First-principles data

Q: What does r²SCAN+D3(BJ) give for CIY [C2/m, #12]?
A: The ΔH<sub>f</sub> is -1.23 eV/atom.

Q: What does GGA-PBE give for a (001) slab of As<sub>4</sub>Fe [C2/c, #15] (8.9 Å thick layer) (remark: doubtful: it includes the strain energy of another functional's geometry)?
A: The surface energy σ is 0.60 J/m^2.

Task: estimate the revPBE result for B20 NiSi [P2<sub>1</sub>3, #198].
Answer: N(E) within ~0.4 eV of E<sub>F</sub> 0.385 states/eV per atom

Task: estimate the GGA-PBE result for a (001) slab of TaW<sub>2</sub> [Fmmm, #69] (13.5 Å thick layer).
Answer: workfunction 4.44 eV

Q: What does revPBE give for C<sub>2</sub>GaV [P3m1, #156] (remark: doubtful: it includes the strain energy of another functional's geometry)?
A: The ΔH<sub>f</sub> is 0.39 eV/atom.

Task: estimate the GGA-PBE result for a neutral Cu-on-Ni antisite defect in Al<sub>3</sub>CuNi<sub>2</sub> [Cmmm, #65] (24-atom host supercell, chemical potentials taken from the elemental phases) (remark: doubtful: it includes the strain energy of another functional's geometry).
Answer: formation energy E<sub>f</sub> 1.02 eV

Task: estimate the DFT-LDA result for SnGeC2 [Cm].
Answer: ΔH<sub>f</sub> 0.60 eV/atom

Task: estimate the RPBE result for a (100)-oriented slab of InSb (t ≈ 12 Å, outermost Sb atoms replaced with N).
Answer: N(E) within ~0.2 eV of E<sub>F</sub> 0.385 states/eV per atom